formula; space group; system; theory; remark; result
Mg2Zn3STe4; R3m; +0.5% biaxial strain in the (11-20) plane; PBEsol; -; lowest optical phonon at the zone centre (negative if imaginary) 28.81 cm⁻¹
PbPtS₂Se₂; Imm2, no. 44; -; PET-OMat-S (machine-learned potential); -; volume 26.5 Å³/atom
CsInSe2; I-4m2; -; PBEsol; -; elastic Debye temperature 183.2 K
KSc2NbO6; C2/m; -; HSE06; -; volume 12.6 Å³/atom
Rh3Zn; P4/mmm; -; PBEsol; -; theoretical band gap 0.00 eV
Zr₂N₂O; I4/mmm, no. 139; -; LDA; -; "shear modulus (Hill average) 39.14 GPa; Young's modulus (Hill average) 108.7 GPa; elastic constant C11 197.2 GPa; elastic constant C12 137.0 GPa; elastic constant C13 134.8 GPa"
intermetallic La₂Ru₄ZnSn₃; P4̄m2, no. 115; fixed La₂Ru₄ZnGe₃ cell; MS1; -; density of states within about 0.2 eV of the Fermi level 0.437 states/eV per atom
SrRu₂GeAs; I4mm, no. 107; -; r2SCAN; -; formation energy -0.67 eV/atom
intermetallic W₃Al₂; P4/mbm, no. 127; fixed Ta₃Al₂ cell; HSE06; -; density of states within about 0.2 eV of the Fermi level 0.568 states/eV per atom
intermetallic ScTiNi₄Al₂; P4/mmm, no. 123; -; HSE06; -; density of states within about 0.2 eV of the Fermi level 0.412 states/eV per atom
AgMnInTe₃ (silver manganese indium telluride); P1, no. 1; biaxially strained by +1.5% in the (100) plane; r2SCANh; -; theoretical band gap 1.30 eV
ordered Si₀.₅Ge₀.₅O₂; P2/c, no. 13; -; LDA; -; theoretical band gap 3.41 eV
ordered FrAu₃Se₁.₅S₀.₅; Cm, no. 8; -; PBEsol; -; formation energy -0.39 eV/atom
Hf₂SnN (hafnium tin nitride); R3̄m, no. 166; -; PBEsol; -; bulk modulus 155 GPa
ordered RbMgP₀.₅As₀.₅; P4mm, no. 99; -; PET-OMAD-S (machine-learned potential); without LO-TO splitting; highest zone-center phonon frequency 309 cm-1
intermetallic CoNi₃Cu₂Sn₂; Fmmm, no. 69; under 1.5 GPa pressure; PBEsol; -; volume 12.6 Å³/atom
CdSiN₂; I4̄2d, no. 122; +2.4% (001) biaxial strain, out-of-plane dimension fixed; PET-MAD-S 1.6+D3(BJ) (machine-learned potential); -; lowest optical phonon at the zone centre (negative if imaginary) 120.1 cm⁻¹
Cs₂ZnCl₄F; P4/mmm, no. 123; -; HSE06; -; "density of states within about 0.4 eV of the Fermi level 0.622 states/eV per atom; elastic constant C11 3.61 GPa; elastic constant C12 20.58 GPa; elastic constant C13 14.02 GPa; elastic constant C33 33.80 GPa; elastic constant C44 13.51 GPa"
YHSe₂; P2₁/m, no. 11; -; r2SCAN+D3(BJ); -; volume 24.0 Å³/atom
NbZnCu4; F-43m; -; HSE06; -; lowest optical phonon at the zone centre (negative if imaginary) 71.48 cm⁻¹
TiW6; R-3m; -; HSE06; without LO-TO splitting; highest zone-center phonon frequency 302 cm-1
SrZrCu2Zn2; P-3m1; on the lattice of SrZrPt2Zn2; LDA; -; density of states within about 0.2 eV of the Fermi level 0.654 states/eV per atom
Lu₂S₃ (lutetium sulfide); C2/c, no. 15; -; r2SCAN; -; volume 23.9 Å³/atom
ordered BaMgTe₀.₅Se₁.₅; Pm, no. 6; -; r2SCAN; -; static dielectric constant 16.6
intermetallic Rh₂CuAl₉; P3̄m1, no. 164; -; PET-OMat-S (machine-learned potential); without LO-TO splitting; highest zone-center phonon frequency 381 cm-1
YCu4Ga2; I4/mmm; -; r2SCAN; -; formation energy -0.29 eV/atom
FrLuS2; P63/mmc; -; HSE06; -; theoretical band gap 3.01 eV
ordered Hg₀.₅Zn₀.₅Se; R3m, no. 160; -; r2SCAN; without LO-TO splitting; highest zone-center phonon frequency 223 cm-1
AgCuZnGeTe₄; I4̄, no. 82; -; MACE-MPA-0 (machine-learned potential); -; volume 30.0 Å³/atom
intermetallic Sc₃Ru₂Tl; P4/mmm, no. 123; fixed Sc₃Ru₂Al cell; PBEsol; -; density of states within about 0.2 eV of the Fermi level 0.412 states/eV per atom
KHI₂; I4/mcm, no. 140; biaxially strained by +1.5% in the (001) plane; r2SCAN; -; "energy relative to the unstrained cell 1.432 meV/atom; mean in-plane stress, positive in tension 0.427 GPa"
Ca₂Y₄SO₇; R3m, no. 160; -; SevenNet-0 (machine-learned potential); -; formation energy -3.19 eV/atom